[DFT-HSE06] MgTaRuCo in F-43m, Ni substituting for Co, 1 in 8: substitutional energy = 0.05 eV
[HSE06+D3] Y2GeCl2 in R-3m, sheet, 1 layer: ⟨d_NN⟩ = 2.822 Å, thickness t measured between outermost atomic centres = 6.338 Å, lattice constant a = 4.062 Å
[DFT-r2SCAN] Ni3Pt in #166, (11-20) surface, 3.9 Å film: magnetic moment = 0.79 μB/atom
[PET-OMat-S (machine-learned potential)] CoFeBaP2 in #119: formation energy = -0.86 eV/atom
[r²SCAN+rVV10] PbBa2 in #62, (001) surface, 5.3 Å film: workfunction = 1.96 eV
[DFT-r2SCAN] PtLaGe2 in #63, (001) surface, 6.6 Å film: specific surface energy = 1.08 J/m2
[DFT (LDA)] InGa3N2As2 in R3m, (11-20) surface, 3.6 Å film (remark: doubtful: it includes the strain energy of another functional's geometry): specific surface energy = 0.20 J/m2
[DFT-HSE06] Zn2LaMg2, (100)-oriented film, about 9 Å thick (on the ordered crystal's own axes), with Sc for the outermost La: workfunction = 3.54 eV
[DFT-HSE06] α-AuTi, (100) surface, 6.6 Å film: computed bandgap = 0.00 eV
[TM] Ti4PdS8 in C2/m, Cl substituting for S (site 1 of 3), 1 in 16 (remark: doubtful: it includes the strain energy of another functional's geometry): substitutional energy = -0.31 eV
[MS-PBEl] CuMgCa in #14, (110) surface, 8.3 Å film (remark: doubtful: it includes the strain energy of another functional's geometry): specific surface energy = 0.85 J/m2
[DFT-r2SCAN] Ni4CaO8 in #166: lattice constant a = 5.657 Å, lattice parameter c = 16.69 Å
[DFT-PBEsol] FrHO in #36, neutral interstitial Fr (Fr_{i}), 36-atom cell, from the pure elements: formation enthalpy = 4.60 eV
[DFT-HSE06] AuPdSrSi2 in #119: computed bandgap = 0.00 eV
[DFT-r2SCAN] wurtzite ZnO in P63mc, H substituting for O, 1 in 24: lattice constant a = 3.234 Å, lattice parameter c = 5.245 Å, mean dopant-site bond length (CN = 4) = 2.066 Å, change in cell volume per atom = 0.559 %
[DSH] chalcopyrite copper gallium diselenide in #122: computed largest eigenvalue gap in the neighborhood of the Fermi level = 1.898 eV, computed HOMO-LUMO energy gap ΔE_HL = 1.898 eV [measured: band gap = 1.63 eV]
[DFT-r2SCAN] RbScTl2Cl6 in R3, Co substituting for Tl (site 1 of 2), 1 in 6: computed largest eigenvalue gap in the neighborhood of the Fermi level = 1.112 eV, computed HOMO-LUMO energy gap ΔE_HL = 1.112 eV
[r²SCAN+SOC] MgScPt in Pnma, (001) surface, 16.5 Å film: density of states N(E) averaged over approximately E_F ± 0.2 eV = 0.596 states/eV per atom
[PET-MAD-S 1.6 (machine-learned potential)] HgCu2GeSTe3 in #8 (remark: without LO-TO splitting): top zone-centre optical mode = 308 cm-1
[DFT-HSE06] Ge3Te4, (001)-oriented film, about 12 Å thick, with Se for the outermost Te (remark: doubtful): density of states N(E) averaged over approximately E_F ± 0.2 eV = 0.323 states/eV per atom
[r²SCAN+SOC] AgSbSe3 in #12: computed bandgap = 0.00 eV
[HSE12s] CrAl3 in I4/mmm, Sb substituting for Cr, 1 in 8: density of states N(E) averaged over approximately E_F ± 0.4 eV = 0.277 states/eV per atom, spin polarisation in the vicinity of the Fermi level = -3.72 %, cell spin magnetic moment = 3.735 μB, max. atomic spin moment m_s = 3.862 μB
[rVV10] TaW3S2Se6 in Pmm2: density of states N(E) averaged over approximately E_F ± 0.4 eV = 0.351 states/eV per atom
[rMS-RPBEl] Al2CuPd2Y3Mg in #38, neutral Cu-on-Pd antisite (CuPd), 36-atom cell, from the pure elements (remark: doubtful: it includes the strain energy of another functional's geometry): formation enthalpy = 1.35 eV
[DFT-HSE06] Ag3Hf in #129, (100) surface, 8.0 Å film (remark: doubtful: it includes the strain energy of another functional's geometry): specific surface energy = 1.32 J/m2
[MACE-MPA-0 (machine-learned potential)] BaPtSnGe2 in I4mm, neutral O interstitial, 25-atom cell, from the pure elements: formation enthalpy = -2.59 eV
[DFT-HSE06] AuGeP2 in #122, (110) surface, 3.9 Å film: computed bandgap = 0.00 eV
[DFT-PBEsol] Co2NiGe2 in #51, Ga-for-Co substitution (GaCo) (10-fold site), 1 in 12: lattice constant a = 4.899 Å, unit-cell parameter b = 3.805 Å, lattice parameter c = 6.649 Å, mean dopant-site bond length (CN = 10) = 2.509 Å, change in cell volume per atom = 2.089 %
[DFT-r2SCAN] YNbAsO in P4/nmm, (100) surface, 7.9 Å film: workfunction = 3.79 eV
[r²SCAN+rVV10+SOC] BiCu4Ag in #216, Pt-for-Ag substitution (PtAg), 1 in 4 (remark: doubtful): substitutional energy = -0.06 eV
[DFT-PBEsol] ZnKRbGe in #38: computed largest eigenvalue gap in the neighborhood of the Fermi level = 0.337 eV, computed HOMO-LUMO energy gap ΔE_HL = 0.337 eV
[DFT (LDA)] PoGa2Se4 in I4/m, (100) surface, 7.5 Å film: computed bandgap = 1.25 eV